crystal & space group & theory & result \\
\hline
Y$_{4}$CSeS$_{2}$ & P2/m & DFT-r2SCAN & CIE 1976 lightness 54; a* (CIELAB colour) -6; CIE b* 0.00; metric chroma C*$_{ab}$ 6 \\
Mg$_{2}$Ga$_{2}$Al$_{3}$ & C2/m & DFT-r2SCAN & average Bader volume of Mg 6.7 Å^3; average Bader volume of Ga 29.6 Å^3; average Bader volume of Al 18.2 Å^3 \\
Ni$_{2}$InTe & Pbcm & DFT-r2SCAN & Ni 3d partial density of states at the Fermi level per eV per Ni atom 0.70; In 5s partial density of states at the Fermi level per eV per In atom 0.071; In 5p partial density of states at the Fermi level per eV per In atom 0.29; Te 5s partial density of states at the Fermi level per eV per Te atom 0.056; Te 5p partial density of states at the Fermi level per eV per Te atom 0.49 \\
Mg2Ag3Sn2 & Immm & DFT-r2SCAN & calculated E$_{g}$ 0.0 eV \\
Mg$_{3}$Rh$_{5}$B$_{2}$ & P4/mbm & DFT-r2SCAN & mean Bader effective charge Q$_{B}$ of Mg 1.61 e; mean Bader effective charge Q$_{B}$ of Rh -0.98 e; mean Bader effective charge Q$_{B}$ of B 0.03 e \\
Y$_{5}$As$_{4}$Te & Immm & r²SCAN+rVV10 & mean Bader effective charge Q$_{B}$ of Y 1.79 e; mean Bader effective charge Q$_{B}$ of As -1.88 e; mean Bader effective charge Q$_{B}$ of Te -1.42 e \\
DyCu2Ge2 & I4/mmm & DFT-r2SCAN & Ge 4p orbital occupancy per atom 3.2; centroid of the occupied Ge 4p PDOS (E$_{F}$ = 0) -3.66 eV \\
Ba$_{3}$Ni$_{2}$Zn & Pnma & DFT-r2SCAN & mean Bader effective charge Q$_{B}$ of Ba 0.96 e; mean Bader effective charge Q$_{B}$ of Ni -1.19 e; mean Bader effective charge Q$_{B}$ of Zn -0.49 e \\
NiAuZn & Cm & DFT-r2SCAN & electronic density of states N(E$_{F}$) with SO coupling 0.31 per eV per atom \\
Pt$_{2}$TaGa & P4/mmm & DFT-r2SCAN & absolute value of eQV_zz/h at the gallium nucleus 11.0 MHz; highest nuclear quadrupole resonance frequency of gallium 5.50 MHz \\
Au$_{3}$In$_{2}$ & P$\bar{3}$m1 & DFT-r2SCAN & volume per atom 21 Å³/atom \\
Hf2Rh5Sb & Pbam & DFT-r2SCAN & Hf 5d orbital occupancy per atom 2.8; centroid of the occupied Hf 5d PDOS (E$_{F}$ = 0) -3.45 eV; Rh 4d orbital occupancy per atom 8.4; centroid of the occupied Rh 4d PDOS (E$_{F}$ = 0) -2.91 eV; Sb 5s orbital occupancy per atom 1.4; centroid of the occupied Sb 5s PDOS (E$_{F}$ = 0) -11.25 eV \\